DFT results

Calculations on WC-type ZrTe with AM05 yield a density of states within about 0.2 eV of the Fermi level of 0.166 states/eV per atom and a mean Fermi velocity of 2.750 10⁵ m/s.
With PBEsol, we obtain for RbRaF6 (space group Pm-3) (+1% uniaxial strain along [001]) a volume of 17.4 Å³/atom.
With SOGGA11, we obtain for SnSi₆C (space group Pm) a volume of 18.3 Å³/atom.
With PBEsol, we obtain for LaPtSn₂Si (space group I4mm) (remark: without LO-TO splitting) a highest zone-center phonon frequency of 380 cm-1.
With r²SCAN, we obtain for Ba₂Au (space group P3̄m1) (applied [112̄0]–[0001] shear of +3%) a density of states within about 0.2 eV of the Fermi level of 0.831 states/eV per atom, a mean Fermi velocity of 4.260 10⁵ m/s, an energy relative to the unstrained cell of 0.559 meV/atom and a shear stress of 0.120 GPa.
Calculations on PbCd₂S₂Se (space group Cmc2₁) with r²SCAN yield a formation energy of -0.69 eV/atom.
Calculations on ordered ZnSiP₀.₅As₁.₅ (space group C2) (under biaxial strain of +1% in the (001) plane) with HSE06 yield a calculated band gap of 1.80 eV.
With r²SCAN, we obtain for GaAlN2 (space group P4/nmm) (+0.8% biaxial strain in the (001) plane) a volume of 8.9 Å³/atom.
With HISS, we obtain for WTiSi₃C₅ (space group P3m1) (remark: doubtful: the cell's symmetry or starting geometry may have kept it from a lower structure) a lowest optical phonon at the zone centre (negative if imaginary) of -150.1 cm⁻¹.
Calculations on rock-salt RaSe (space group Fm-3m) with r²SCAN yield a volume of 40.1 Å³/atom.
Calculations on CaPd₂As₂P₂ (space group Immm) with rev-vdW-DF2 yield a volume of 21.4 Å³/atom.
Calculations on VNbCSn (space group P3̄m1) with r²SCAN yield a density of states within about 0.2 eV of the Fermi level of 0.528 states/eV per atom.
With B3PW91, we obtain for Na₄AgI₅ (space group Immm) a calculated smallest direct gap of 3.934 eV.
With DD-PBE0, we obtain for RbNaO (space group F4̄3m) an onset of strong absorption (10 per μm) of 4.342 eV, a reflectance at 589 nm of 6.885 %, a refractive index at 589 nm of 1.712, an extinction coefficient at 589 nm of 0.000, a refractive index at 193 nm of 1.784 and an extinction coefficient at 193 nm of 0.762.
Calculations on CuAlGaS₃Br (space group Cm) with PBEsol+U yield an energy of mixing from CuGa2S3Br and CuAl2S3Br in the Cm structure of -2.745 meV/atom.
With PBEsol, we obtain for TiCuAl₂ (space group I4̄m2) a density of states within about 0.2 eV of the Fermi level of 0.743 states/eV per atom, a mean Fermi velocity of 3.756 10⁵ m/s, a shear modulus (Hill average) of 58.03 GPa, a Young's modulus (Hill average) of 149.8 GPa, a Drude plasma energy (mean over directions) of 4.699 eV and a Drude plasma energy (in the basal plane) of 4.300 eV.